Calculated properties

Formula	Case	Functional	Remark	Result
SiO2 (amorphous, 4.1 surface F per nm²)	surface Si atom (bonded to 3 O, and to Cl of the adsorbate; 3.4 Å below the adsorbate-free surface's top heavy atom) beside reacted BCl3 (split into BCl2 (on O) and Cl (on Si)), 0.69 nm⁻² coverage	r²SCAN+rVV10	one small patch, and a learned potential made the glass; the surface is metastable, as it has a lower form; other products may be lower	shortest bond length Si-O 1.61 Å; longest bond length Si-O 1.62 Å; bond length Si-Cl (to the adsorbate) 2.03 Å
gaseous tris(tert-butoxy)(hydroxy)silane (Si(OH)(OtBu)3)	Si atom (bonded to 4 O), isolated molecule	r²SCAN+rVV10	-	shortest bond length Si-O 1.62 Å; longest bond length Si-O 1.64 Å
HfO2(-111) (monoclinic, hydroxylated, 2.3 terminal OH nm⁻² + 2.3 bridging OH nm⁻²)	Si atom (in C6H15O3Si; bonded to 3 O, and to 2 O of the surface) of the adsorbed product of the step O-H* + Si(OEt)4 → O-Si(OEt)3* + EtOH, 0.76 nm⁻² coverage	r²SCAN+rVV10	the product may have lower forms	shortest bond length Si-O 1.67 Å; longest bond length Si-O 1.74 Å; shortest bond length Si-O (to the surface) 1.64 Å; longest bond length Si-O (to the surface) 1.85 Å; height above the adsorbate-free surface's top heavy atom 0.5 Å